Task: estimate the HSE06@PBE result for a 2D sheet of Mo1 S4 W1 (+1% uniaxial strain in its plane, at right angles to a shortest lattice vector).
Answer: E_vac − E_CBM 3.82 eV

Q: What does HSE06@PBE give for rhombohedral Ge1 I3 Tl1 [R3m]?
A: The calculated min. direct gap is 1.289 eV.

Task: estimate the r2SCAN meta-GGA result for trigonal B1 Ga1 N3 Sc1 [P-3m1] (on the lattice of ScAlBN3).
Answer: calculated band-gap energy 1.00 eV

Q: What does PET-MAD-S 1.6 (machine-learned potential) give for HfZrO4 [P-4m2] (-0.8% biaxial strain in the (001) plane)?
A: The average volume per atom is 11.1 Å3/atom.

Task: estimate the r2SCAN meta-GGA result for W3Mo5 [C2] (+1.2% biaxial strain in the (001) plane) (remark: doubtful).
Answer: E(ε) − E(0) 6.588 meV per atom

Task: estimate the DFT-LDA result for CaHF [F-43m].
Answer: lowest zone-center optical phonon frequency (negative if imaginary) 280.9 cm⁻¹, relative permittivity ε_r (electronic contribution, averaged over directions) 3.002, n_avg (long-wavelength limit, mean over directions) 1.732 and linear birefringence (e-ray index minus o-ray index) 0.000

Task: estimate the DFT (PBE) result for orthorhombic Ag1 Cl5 Na4 [Immm] (-1.5% uniaxial strain along [010]).
Answer: average volume per atom 22.6 Å3/atom

Q: What does DFT (PBEsol) give for monoclinic B8 Mo1 W1 [C2/m]?
A: The average volume per atom is 8.4 Å3/atom.

Task: estimate the rev-vdW-DF2 result for trigonal Bi3 Ge1 Sb1 Te7 [P3m1] (+2.4% biaxial strain in the (0001) plane, other dimensions held).
Answer: hole effective mass (harmonic mean over directions) 0.109 mₑ, E(ε) − E(0) 10.41 meV per atom and average in-plane normal stress (+ tensile, − compressive) 2.012 GPa

Task: estimate the PET-OMAD-S (machine-learned potential) result for orthorhombic Nb1 O4 W1 [Cmmm] (+1.6% uniaxial strain along [010]).
Answer: E(ε) − E(0) 4.778 meV per atom and uniaxial tensile stress (negative in compression) 8.373 GPa

Q: What does DFT (PBE) give for monoclinic Ge2 Si1 Sn1 [Cm] (+3% uniaxial strain along [100], other dimensions held)?
A: The mean nearest-neighbour distance is 2.533 Å, the shortest bond length from Si to its first coordination sphere is 2.480 Å and the longest Si–X distance (X = first-shell neighbor) is 2.663 Å.

Q: What does DFT (PBEsol) give for orthorhombic C4 Ge1 Si5 [Imm2]?
A: The formation energy per atom is -0.01 eV/atom.